First-principles data

With HSE, we obtain for the Vac_Ga-Zr_Ga complex in β-gallia (Ga site of CN 4 (mean Ga–O 1.84 Å) plus Ga site of CN 6 (mean Ga–O 2.00 Å), net spin 1 μB at charge -1, 0 μB at charge -2, metastable at charges -1 and -2) (remark: one charge is never the lowest (negative U); such barriers missed their lab check, and real ones can be far lower) a classical activation energy for electron capture at charge -1, from the CC diagram of 0.13 eV and an electron capture barrier from Marcus theory (initial charge state -1) of 0.14 eV. With r²SCAN, we obtain for N_O in bixbyite indium sesquioxide (spin magnetic moments of 0 and 1 μB in charge states +5 and +4, respectively) (remark: it has rearranged away from the named sites; an unsure charge correction; one charge would lose its carrier to a band; the same atoms are lower as another defect; from an extrapolated curve; such barriers missed their lab check, and real ones can be far lower) a classical activation energy for electron capture at charge +5, from the CC diagram of 0.31 eV and an electron capture barrier from Marcus theory (initial charge state +5) of 0.33 eV.